Simulation summary

Crystal & Space group & Case & Theory & Remark & Energy of formation [eV] \\
\hline
tetragonal YCuMnGe2 (yttrium copper manganese germanide) & I-4m2, No. 119 & neutral Ge_Cu defect, 25-atom cell, from the pure elements & PET-OMat-S (machine-learned potential) & - & 1.00 \\
trigonal Ta2NbV2N5 (tantalum niobium vanadium nitride) & P3m1, No. 156 & neutral Va_N defect (site 4 of 5), 40-atom cell, from the pure elements & DFT-PBEsol & - & 4.54 \\
rhombohedral LiLa2FeO6 (lithium lanthanum iron oxide) & R-3, No. 148 & neutral O_i defect, 40-atom cell, from the pure elements & vdW-DF2 & not the ground state; doubtful: it includes the strain energy of another functional's geometry & 2.49 \\
tetragonal Zr2Ti2VN5 (zirconium titanium vanadium nitride) & I4mm, No. 107 & neutral antisite vanadium on the zirconium sublattice (site 1 of 2), 50-atom cell, from the pure elements & MACE-MPA-0 (machine-learned potential) & - & 1.18 \\
orthorhombic ordered Sc7Hf0.5Ti0.5 & Amm2, No. 38 & neutral Ti_i defect, 32-atom cell, from the pure elements & r²SCAN+SOC & doubtful: it includes the strain energy of another functional's geometry & 0.97 \\
tetragonal BaCaMgAu2 intermetallic & I-4m2, No. 119 & neutral V_Au defect, 25-atom cell, from the pure elements & DFT-PBEsol & - & 1.60 \\
orthorhombic SrScAgSeTe2 & Cmcm, No. 63 & neutral O_i defect, 36-atom cell, from the pure elements & DFT-PBEsol & - & -1.80 \\
orthorhombic MgRuNiGa intermetallic & Pmmm, No. 47 & neutral H_i defect, 32-atom cell, from the pure elements & DFT-HSE06 & doubtful: it includes the strain energy of another functional's geometry & -0.18 \\
rhombohedral MgZnGa4O8 (magnesium zinc gallium oxide) & R3m, No. 160 & neutral O_i defect, 28-atom cell, from the pure elements & DFT-HSE06 & - & 2.60 \\
tetragonal Ta3IrRh2 intermetallic & P4/mmm, No. 123 & neutral V_Ta defect (next to 8 Rh and 4 Ta), 24-atom cell, from the pure elements & DFT-PBEsol & - & 2.32 \\
cubic Mn6FeGaN2 (manganese iron gallium nitride) & Fm-3m, No. 225 & neutral Ga_Mn defect, 40-atom cell, from the pure elements & DFT-r2SCAN & - & 1.45 \\
monoclinic SnGe5Se3Te3 & Cm, No. 8 & neutral Se_Ge defect (site 5 of 5), 36-atom cell, from the pure elements & DFT-PBEsol & doubtful & 0.98 \\
monoclinic Ca3Pt7Zn2 intermetallic & C2/m, No. 12 & neutral V_Zn defect, 36-atom cell, from the pure elements & DFT-r2SCAN & - & 1.53 \\
tetragonal CaPtAuAl2 intermetallic & P4/nmm, No. 129 & neutral Au_Ca defect, 30-atom cell, from the pure elements & PET-OMat-S (machine-learned potential) & - & 2.25 \\
Ti2Al & P63/mmc & neutral Ti-on-Al antisite, 36-atom cell, Al-rich & DFT-r2SCAN & - & 1.95 \\
orthorhombic MgScPt intermetallic & Pnma, No. 62 & neutral Sc_Mg defect, 24-atom cell, from the pure elements & DFT-PBEsol & - & -0.15 \\
Hf4NbN4 & I4/m & neutral Hf-on-Nb antisite, 36-atom cell, from the pure elements & r²SCAN+SOC & doubtful: it includes the strain energy of another functional's geometry & -0.42 \\
rhombohedral BaSr8As6 (barium strontium arsenide) & R-3, No. 148 & neutral Ba_Sr defect (12-fold site), 30-atom cell, from the pure elements & DFT-PBEsol & - & 0.00 \\
trigonal TiSn3S8 (titanium tin sulfide) & P3m1, No. 156 & neutral S_Sn defect (site 3 of 3), 48-atom cell, from the pure elements & rVV10 & doubtful: the cells may differ in a second way, such as a distortion that only some of them made, so their differences needn't come from the stated change & 2.53 \\
rhombohedral ordered Hf0.75Zr0.25Co & R-3m, No. 166 & neutral Co_Hf defect (site 2 of 2), 32-atom cell, from the pure elements & r²SCAN+rVV10 & doubtful: it includes the strain energy of another functional's geometry & 1.55 \\
SnSi6CGe6 & P1 & neutral Ge vacancy (site 6 of 6), 28-atom cell, from the pure elements & r²SCAN+SOC & doubtful: it includes the strain energy of another functional's geometry & 1.63 \\
monoclinic ordered Si0.5Sn0.5 & C2, No. 5 & neutral V_Si defect (site 1 of 3), 30-atom cell, Sn-rich & DFT-r2SCAN & doubtful: a label or description may not fit the structure that was computed & 2.46 \\
rhombohedral InGa3P2Sb2 & R3m, No. 160 & neutral V_Sb defect (next to 1 Ga and 3 In), 32-atom cell, from the pure elements & SCAN+rVV10 & doubtful: it includes the strain energy of another functional's geometry & 1.13 \\
Cd4SSe2Te & R3m & neutral Cd vacancy (site 5 of 8), 48-atom cell, from the pure elements & MS0 & doubtful: it includes the strain energy of another functional's geometry & 3.61 \\